PbHg$_{3}$Li$_{4}$ in P4/mmm by r2SCAN+rVV10 => modulus of elasticity in shear 20 GPa, Young's modulus 51 GPa
Li$_{2}$SiSe$_{3}$ in Cmc2$_{1}$ by r²SCAN => modulus of elasticity in shear 15 GPa, Young's modulus 39 GPa
PdHf$_{2}$H$_{2}$ in I4/mmm by r²SCAN => modulus of elasticity in shear 35 GPa, Young's modulus 97 GPa
WThB$_{4}$ in Cmmm by r²SCAN => modulus of elasticity in shear 200 GPa, Young's modulus 467 GPa
HgMg$_{3}$O$_{4}$ in Cm by r²SCAN => modulus of elasticity in shear 24 GPa, Young's modulus 66 GPa
SnAg$_{2}$Tl$_{2}$Te$_{4}$ in P2/c by r²SCAN => modulus of elasticity in shear 7 GPa, Young's modulus 18 GPa
Bi$_{3}$Tm$_{4}$Te in Cmmm by r2SCAN+rVV10 => modulus of elasticity in shear 41 GPa, Young's modulus 102 GPa
TiMnRa$_{4}$O$_{8}$ in Cmmm by r2SCAN+U => modulus of elasticity in shear 47 GPa, Young's modulus 120 GPa
AlSe in R3m by r2SCAN+D4 => modulus of elasticity in shear 18 GPa, Young's modulus 44 GPa
AgPt in P-6m2 by r2SCAN+rVV10 => modulus of elasticity in shear 63 GPa, Young's modulus 171 GPa
In$_{4}$Co$_{2}$Sc$_{3}$ in P-6 by GGA-PBEsol => modulus of elasticity in shear 49 GPa, Young's modulus 125 GPa
Sn$_{7}$NiPr$_{3}$ in Amm2 by r²SCAN => modulus of elasticity in shear 36 GPa, Young's modulus 91 GPa
SrLi$_{2}$SiTe$_{4}$ in I-42m by r²SCAN => modulus of elasticity in shear 15 GPa, Young's modulus 38 GPa
NbNiAs in Pnma by r²SCAN => modulus of elasticity in shear 79 GPa, Young's modulus 209 GPa
Ce$_{2}$Cs$_{2}$Se$_{5}$ in Cmce by r2SCAN+rVV10 => modulus of elasticity in shear 16 GPa, Young's modulus 42 GPa
pyrite-type MgSe$_{2}$ in Pa-3 by r2SCAN+rVV10 => modulus of elasticity in shear 35 GPa, Young's modulus 87 GPa
CaGdAlO4 in Aem2 by r²SCAN => modulus of elasticity in shear 103 GPa, Young's modulus 255 GPa
Na2Sn2Se5 in Pbca by r²SCAN => modulus of elasticity in shear 10 GPa, Young's modulus 27 GPa
chalcopyrite ZnSiAs$_{2}$ by r²SCAN => modulus of elasticity in shear 49 GPa, Young's modulus 121 GPa
Pd5InAl2 in I4/mmm by GGA-PBEsol => modulus of elasticity in shear 52 GPa, Young's modulus 142 GPa
Ta$_{3}$S$_{2}$ in Aem2 by r²SCAN => modulus of elasticity in shear 76 GPa, Young's modulus 191 GPa
NdK$_{3}$Sb$_{2}$O$_{6}$ in P-3 by r²SCAN => modulus of elasticity in shear 25 GPa, Young's modulus 62 GPa
stannite-type FeCu$_{2}$GeSe$_{4}$ by r²SCAN => modulus of elasticity in shear 28 GPa, Young's modulus 73 GPa
kagome Sn$_{2}$Fe$_{3}$ by r²SCAN => modulus of elasticity in shear 42 GPa, Young's modulus 108 GPa
Cu$_{6}$LaSi$_{2}$ in P4/mmm by r²SCAN => modulus of elasticity in shear 60 GPa, Young's modulus 156 GPa
Mn2V3O8 in P63mc by r2SCAN+rVV10 => modulus of elasticity in shear 52 GPa, Young's modulus 141 GPa
BaSi$_{2}$O$_{5}$ in Cmce by r²SCAN => modulus of elasticity in shear 37 GPa, Young's modulus 100 GPa
MgTa3Fe8 in P3m1 by r²SCAN => modulus of elasticity in shear 96 GPa, Young's modulus 241 GPa
hexagonal Laves phase Be$_{2}$Mo by r2SCAN+rVV10 => modulus of elasticity in shear 165 GPa, Young's modulus 391 GPa
Ba4Se3Br in I4/mmm by r2SCAN+rVV10 => modulus of elasticity in shear 21 GPa, Young's modulus 54 GPa
HgLu$_{2}$O$_{4}$ in C2/m by r²SCAN => modulus of elasticity in shear 54 GPa, Young's modulus 143 GPa
MgAg6Cd in Pmm2 by r²SCAN => modulus of elasticity in shear 28 GPa, Young's modulus 76 GPa